Calculated properties

Compound; Symmetry; System; Method; Remark; Result
germanium-III; -; -; rVV10; -; "theoretical widest gap near the Fermi level 0.373 eV; theoretical gap between filled and empty levels 0.373 eV"
Rh6TiAl; Pmm2; -; DFT-PBEsol; -; "density of states within about 0.4 eV of the Fermi level 1.003 states/eV per atom; energy of mixing from Rh3Al and Rh3Ti in the Pmmn structure 10.53 meV/atom"
IrSbP; P2₁/c, no. 14; (010) face, film thickness 6.2 Å; DFT-PBEsol; -; electron affinity 4.60 eV
quaternary Heusler TiFeCoSn; -; (110) face, film thickness 6.3 Å; r²SCAN+rVV10; doubtful; "density of states within about 0.2 eV of the Fermi level 0.706 states/eV per atom; spin polarisation near the Fermi level -23.15 %; largest spin moment on one atom 2.873 μB"
CaMoSiO₅; C2/c, no. 15; neutral missing Ca atom (VCa), pure-element reservoirs, 32-atom supercell; DFT-PBEsol; -; formation energy 4.27 eV
Ca₂MgO₃; P-3m1, no. 164; (11-20) face, film thickness 4.9 Å; DFT-PBEsol; -; surface energy 1.74 J/m2
Nb₂S; C2/m, no. 12; (100) face, film thickness 13.6 Å; DFT-HSE06; -; density of states within about 0.2 eV of the Fermi level 0.351 states/eV per atom
InSbSe₃; -; 2D sheet; mTASK; doubtful; electron affinity 3.84 eV
MgCoCrS₄; Imma, no. 74; substitutional P on the S site (PS) (next to 2 Co, 1 Cr and 1 Mg), 1 of 16 replaced; DFT-r2SCAN; -; "lattice constant a 7.048 Å; lattice constant b 7.077 Å; lattice constant c 9.980 Å; mean distance from the doped site to its 4 nearest neighbours 2.367 Å; change in volume per atom 0.265 %"
Sr₃Ag₃Zn₈; C2/m, no. 12; substitutional Al on the Zn site (AlZn) (5-fold site), 1 of 16 replaced; DFT-PBEsol; -; density of states within about 0.4 eV of the Fermi level 0.452 states/eV per atom
V₂Pt₉Ag; P4/mmm, no. 123; substitutional Au on the Pt site (Au_Pt) (site 1 of 4), 1 of 18 replaced; DFT-r2SCAN; doubtful; net spin moment of the cell 4.092 μB
Mg₄AgGa₅; P4/mmm, no. 123; (110) face, film thickness 6.3 Å; DFT-r2SCAN; -; work function 3.94 eV
InAl₃AsSb₃; Cm, no. 8; (010) face, film thickness 4.3 Å; DFT-PBEsol; -; electron affinity 3.77 eV
NbMo₄WCN₅; Pm, no. 6; -; DFT-r2SCAN; -; formation energy -0.53 eV/atom
Zr₂AuC; Cmcm, no. 63; (001) face, film thickness 7.0 Å; DFT-HSE06; doubtful: it includes the strain energy of another functional's geometry; surface energy 1.74 J/m2
LaCu₂Au; Cmcm, no. 63; -; BEEF-vdW; -; "density of states within about 0.4 eV of the Fermi level 0.524 states/eV per atom; energy of mixing from LaAu3 and LaCu3 in the P63/mmc structure -13.78 meV/atom"
In₂Ga₃P₄As; Cm, no. 8; (010) face, film thickness 4.0 Å; DFT-r2SCAN; -; surface energy 0.59 J/m2
HfZrAg; P4/nmm, no. 129; (100) face, film thickness 6.2 Å; DFT-r2SCAN; -; density of states within about 0.2 eV of the Fermi level 1.017 states/eV per atom
CuAsTe₃; P2₁, no. 4; substitutional Bi on the As site (BiAs), 1 of 8 replaced; r²SCAN+SOC; doubtful: it includes the strain energy of another functional's geometry; substitution energy -0.56 eV
BaNi₄Au₈; I4/mmm, no. 139; neutral interstitial B atom (Bᵢ), periodic cell with 26 atoms; DFT-HSE06; -; density of states within about 0.4 eV of the Fermi level 0.364 states/eV per atom
ScTeI; P3m1, no. 156; 2D sheet, 2 monolayers; r²SCAN-L; doubtful; electron affinity 3.59 eV
SrCuMnTe₃; P2₁/m, no. 11; (010) face, film thickness 4.1 Å; DFT-r2SCAN; -; "mean distance to the nearest neighbour 2.698 Å; distance between the film's outermost nuclei 3.342 Å; shortest distance between two atoms 2.419 Å"
NaGeP; R3m; neutral Na interstitial, 48-atom cell, from the pure elements; SCAN; doubtful: it includes the strain energy of another functional's geometry; formation energy 1.34 eV
Ti₂W₄CN₅; P3m1, no. 156; substitutional B on the C site (BC), 1 of 4 replaced; r²SCAN+SOC; doubtful: it includes the strain energy of another functional's geometry; substitution energy 1.22 eV
TiV₂; -; (10-10) thin film, about 13 Å thick, with tantalum in place of the outermost vanadium; HSEsol; -; work function 4.08 eV
Cs2HfCl4Br2; C2/m; (100) surface, 12.7 Å film; DFT-HSE06; -; surface energy 0.08 J/m2
BaAg₂SnS₃Se; P1, no. 1; substitutional Cu on the Ag site (CuAg) (site 2 of 2), 1 of 8 replaced; r²SCAN+rVV10; doubtful: it includes the strain energy of another functional's geometry; substitution energy 0.03 eV
HfSHBr; R3m, no. 160; 2D sheet, 1-layer-thick film; rev-vdW-DF2; -; theoretical band gap 2.40 eV
KAg3Te2; C2/m; (110) surface, 13.0 Å film; DFT-r2SCAN; -; ionization potential 4.34 eV
Hf₃Rh₂In₃; P31m, no. 157; neutral Hf on the Rh site (HfRh), pure-element reservoirs, 48-atom supercell; r²SCAN+SOC; doubtful: it includes the strain energy of another functional's geometry; formation energy 3.76 eV
Ag₄Al₃; R3m, no. 160; neutral Ag interstitial (Agᵢ), periodic cell with 28 atoms; r²SCAN+SOC; doubtful; density of states within about 0.4 eV of the Fermi level 0.240 states/eV per atom
CdHg2ZnS4; P3m1; -; GAM; -; hole mass (harmonic mean over directions) 0.277 m_e